First-principles data

1. aqueous [TiCl6]²⁻ ion, octahedral coordination, spin singlet: ωB97M-V/SMD//B3LYP-D4 with no outer waters bond order between titanium and chlorine from Wiberg analysis 0.72